DFT results

We ran r2SCANh on KCu3WS4 (space group P2_1) and found that its net magnetization is 0.00 μ_B/atom.
When Ta3V2Si3B (space group P63/mcm) is calculated with DFT-r2SCAN, the net magnetization is 0.00 μ_B/atom.
We ran r2SCANh on ThCr2Si2-type BaZn2As2 and found that its net magnetization is 0.00 μ_B/atom.
When Li2CdSnS4 (space group C2/m) is calculated with r2SCAN+rVV10, the net magnetization is 0.00 μ_B/atom.
We ran DFT-r2SCAN on Sr7Pd17 (space group P-43m) and found that its net magnetization is 0.00 μ_B/atom.
When InGaTeSe (space group P-6m2) is calculated with DFT-HSE06, the net magnetization is 0.00 μ_B/atom.
We ran DFT-r2SCAN on CaGdLuO4 (space group Imma) and found that its net magnetization is 0.00 μ_B/atom.
We ran DFT-r2SCAN on Mn4GeP (space group Pnma) and found that its net magnetization is 0.27 μ_B/atom.
When Zn4In3Ga3As6Te4 (space group Pc) is calculated with r2SCAN+rVV10, the net magnetization is 0.00 μ_B/atom.
When Ag14Hg6TcSi7O28 (space group C2) is calculated with DFT-r2SCAN (remark: the magnetic order is undecided), the net magnetization is 0.07 μ_B/atom.
When Zr5O2 (space group C2/c) is calculated with DFT-r2SCAN, the net magnetization is 0.00 μ_B/atom.
When MnAuF9 (space group P-3) is calculated with r2SCAN+rVV10 (remark: the magnetic order is undecided), the net magnetization is 0.00 μ_B/atom.
We ran DFT-r2SCAN on Au5Al6O12 (space group P2/m) and found that its net magnetization is 0.00 μ_B/atom.
We ran r2SCANh on Pb16PdZr3Ti12O48 (space group P4mm) and found that its net magnetization is 0.00 μ_B/atom.
When ThRu4Ge2 (space group P4_2/mnm) is calculated with DFT-r2SCAN, the net magnetization is 0.00 μ_B/atom.
When SrGeF6 (space group P4_2/m) is calculated with DFT-r2SCAN, the net magnetization is 0.00 μ_B/atom.